Calculations on Si (Fd-3m) with Be on 1.56% of the Si sites (7.7×10²⁰ cm⁻³) (periodic array of neutral dopants, at the undoped r2SCAN lattice, no spin-orbit coupling) with r2SCAN meta-GGA (remark: not checked against measurements) yield a hole Fermi energy E_v − E_F of the undoped host at equal hole density in the rigid-band approximation of 0.396 eV and a DOS at the Fermi level in the rigid-band approximation (undoped host, same hole density) of 6.3e+21 per eV per cm³.
Calculations on an In atom (neighbours O at 2.06, 2.06, 2.07 and 2.07 Å; nearest metal Zn at 3.03 Å; 2.27 Å from the defect) at an O vacancy (charge +1; the missing O was bonded to 2 In and 2 Zn; nearest metals Zn at 2.1 Å, In at 2.1 Å, Zn at 2.2 Å, In at 2.3 Å and Ga at 3.7 Å) in amorphous In-Ga-Zn oxide (In:Ga:Zn = 5:1:6) with LAK on r²SCAN geometries (remark: a learned potential made the glass; the structure isn't a minimum in HSE06; it may ionize in a larger cell; this form is never the stable one in HSE06) yield a s-orbital spin population in the atom's PAW sphere of 0.008 electrons, a p spin population ρ_p inside the atom's PAW sphere of 0.001 electrons and a d contribution to the atomic spin moment inside the PAW sphere of 0.004 electrons.
Calculations on an ordered monolayer of the carboxylic acid C13H26O2 (R-COOH → RCOO* + H*, R = dodecyl, H* on a surface anion) on rutile SnO2, clean (110) surface with r²SCAN+rVV10 on rev-vdW-DF2 geometries (remark: not checked against measurements; sensitive to the slab's thickness; a small difference, which magnifies errors) yield a differential reaction energy per molecule from 2.33 to 3.11 molecules/nm² (negative = favorable) of -2.9 eV.
Calculations on a Si atom (in Cl3Si; bonded to 3 Cl, and to O of the surface) of reacted SiCl4 (split into Cl3Si (on O and Ti) and Cl (on Ti)) on pristine (101) facet of anatase TiO2 (adsorbate coverage of 0.86 per nm²) with r²SCAN ΔSCF on r²SCAN+rVV10 geometries (remark: not checked against measurements; other products may be lower) yield a Si 2p3/2 XPS peak shift in binding energy, referenced to Si with 4 bonded Cl neighbours in SiCl4 vapour of -1.36 eV, an initial-state contribution to the silicon 2p3/2 chemical shift from silicon with 4 bonded chlorine neighbours in SiCl4 vapour of -0.14 eV and a final-state term of ΔBE(Si 2p3/2) vs. gas-phase SiCl4 (reference Si bonded to 4 Cl) of -1.22 eV.
With harmonic transition-state theory on r²SCAN+rVV10//rev-vdW-DF2, we obtain for the reaction Ta(NH)I3* + H* → Ta(NH)I2* + HI* on N-terminated ε-TaN(10-11) (remark: the same calculation in rev-vdW-DF2 missed its lab check on barriers; the barrier may be far too high, as the path may not begin at the reactant's lowest pose) a log10 of the reverse rate constant in s⁻¹ at 300 °C, per site at unit coverages of -4.2.
With r²SCAN with semicore states, we obtain for a Zn atom (bonded to 3 O at 1.87 to 1.97 Å) in amorphous indium-zinc oxide (2:1 In:Zn) (quenched structure 6, no defects) (remark: such values missed their lab check; a learned potential made the glass) an electric quadrupole interaction constant C_Q(⁶⁷Zn) of 51.1 MHz.
Calculations on Hf-O bond cleavage in the Hf(OH)3-OY(OH)2(H2O) cluster model of doped or mixed HfO2 by HCl in aqueous solution (via initial addition of the incoming ligand to the metal, 1 M etchant as a preformed complex, 3 added explicit waters) with ωB97M-V/SMD//B3LYP-D4 (remark: this method missed its lab check; the change with temperature is unreliable; the metal has fewer neighbors than in many solids, so may react far more easily than its film; the metal may hold too few waters; ωB97M-V's barriers on metals are below measured ones; forms with a further bridge, which can be much lower, were left out) yield a Δ‡G at 80 °C (greatest increase from the reactants or any preceding local minimum) of 64.0 kJ mol⁻¹ and a log10 of the reaction rate per bond in 1/s from the Eyring equation at 80 °C with the preassociated etchant complex at 1 M of 3.4.
Calculations on the band of the torsion of NH2 bonded to Si (mixed with the wag of NH2 bonded to Si; one mode per cell) at the reacting site after the step N-H* + HfCl4 → N-HfCl3* + HCl on amorphous Si3N4 slab bearing 4.3 NH2 and 4.3 NH per square nanometer of surface (1.2 nm² per periodic cell) with r²SCAN+rVV10 (remark: not checked against measurements; one small patch, and a learned potential made the glass; the product may have lower forms; less sure, as it couples to atoms that were held) yield a per-cell infrared absorption intensity for light polarized normal to the surface of 0.1 km/mol.
Calculations on a nearest-neighbor Y_Al–O_i pair in corundum (Al2O3) (charge +1, spin 1/2, about C1 symmetry, nucleus: O with 3 Al at 1.82 to 1.95 Å and 1 Y at 2.08 Å, 2.38 Å from the atom with the most spin) with r²SCAN on HSE06 geometries (remark: in a test radical the isotropic part was over 25% off the all-electron value) yield a ¹⁷O isotropic hyperfine coupling constant of -6.80 MHz and an axial component of the ¹⁷O hyperfine tensor, (A∥ − A_iso)/2 of -5.88 MHz.
Calculations on the gas-phase reaction MoCp2 + Si(OH)(CH3)(OSiH3)2 → MoH(OSi(CH3)(OSiH3)2)Cp2 (second reactant: a molecular model of a silanol beside a methyl; surface modeled: a low-k organosilicate) with ωB97X-D3(BJ) yield a Hirshfeld (stockholder) charge of molybdenum in the product of 0.51 e.
With HSE06 hybrid DFT, we obtain for a nearest-neighbor W_Hf–v_O pair in m-HfO2 (O site with 3 Hf ligands, mean bond length 2.08 Å, net spin moment 2 μB when the charge is -2 and 1 μB when it is -3) (remark: the spin is unsure; the host also self-traps holes; such values missed their lab check) an emission FWHM at 0 K for hole capture in charge state -3 of 0.45 eV.
Calculations on the etch step (*Si)GeCl3 → *SiCl + GeCl2(g) (GeCl2 leaving; once the site has reacted with 2 Cl2) on Si0.5Ge0.5(100)-(2×1), with one Cl on each dimer atom (at the Ge that starts bonded to Cl at 2.18, Cl at 2.18, Cl at 2.20, Cl at 2.77 and Si at 2.53 Å, whose 2.18 Å bond breaks, whose 2.53 Å bond breaks, 1.22 nm² cell) with r²SCAN+rVV10 (remark: includes the strain of a crowded layer; one random arrangement of the alloy) yield a change Δp in the outward component of the cell's electric dipole moment from the starting surface to the activated complex of 0.12 e Å, a q_Hirshfeld(reacting Si, TS) of 0.05 e, a q_Hirshfeld(reacting Ge, TS) of 0.26 e and a q_Hirshfeld(reacting Cl, TS) of -0.12 e.